First-principles data

formula  system  functional  remark  result
gas-phase reaction Mo(NEtMe)5 → MoH(NEtMe)4 + MeN=CHMe  -  ωB97M-V//PBE0-D3(BJ)  not checked against measurements  ΔrH(298 K) 92.5 kJ mol⁻¹; Gibbs free energy of reaction at 298 K and 1 bar 33 kJ mol⁻¹; Gibbs free energy of reaction at 500 K and 1 bar -8 kJ mol⁻¹; Gibbs free energy of reaction at 700 K and 1 bar -48 kJ mol⁻¹
gas-phase reaction Al(CH3O)(CH3)2 → Al(CH3)2 + CH3O  -  PBE0-D3(BJ)  not checked against measurements  heat of reaction, ΔH, at 298 K 456.7 kJ mol⁻¹; Δ_rS(298 K, 1 bar) 153 J/(mol K)
gas-phase reaction Ni(CH2CHCH2)Cp → NiHCp + CH2CCH2  -  RPBE//PBE0-D3(BJ)  not checked against measurements  heat of reaction, ΔH, at 298 K 255.3 kJ mol⁻¹
the gas-phase reaction C6H5NH2 + Si(OH)3(Si(OH)3) → SiH(OH)3 + Si(OH)3(NHC6H5)  second reactant: a molecular model of an oxygen vacancy, which is an Si-Si bond; surface modeled: silica  PW6B95-D3(BJ)//ωB97X-D3(BJ)  not checked against measurements  reaction enthalpy ΔH_r (298 K) -91.4 kJ mol⁻¹
gas-phase reaction Co(acac)3 → Co(acac)2 + acac  acac: acetylacetonate  r2SCAN+rVV10//PBE0-D3(BJ)  not checked against measurements  heat of reaction, ΔH, at 298 K 253.5 kJ mol⁻¹
gas-phase oxidative addition Ru(chd)(CO)2 + SiH4 → RuH(SiH3)(chd)(CO)2  chd: 1,3-cyclohexadiene  PW6B95-D3(BJ)//ωB97X-D3(BJ)  the same calculation in ωB97M-V missed its lab check on transition metals' reaction enthalpies; the bond is only partly broken in the product  reaction enthalpy ΔH_r (298 K) -97.1 kJ mol⁻¹
gas-phase reaction Si(CH3)3(N(CH3)2) → Si(CH3)(N(CH3)2) + C2H6  -  ωB97M(2)//PBE0-D3(BJ)  not checked against measurements  heat of reaction, ΔH, at 298 K 198.2 kJ mol⁻¹
gas-phase reaction Mo(CO)5 + Si(OH)(NH2)3 → MoH(OSi(NH2)3)(CO)5  second reactant: a molecular model of a silanol on nitride; surface modeled: silicon nitride  PBE0-D3(BJ)//ωB97X-D3(BJ)  not checked against measurements; the pair has a much lower bound form, so the molecule may stay on the site instead; the product's new H bridges the metal and a ligand's carbon  reaction enthalpy ΔH_r (298 K) 36.3 kJ mol⁻¹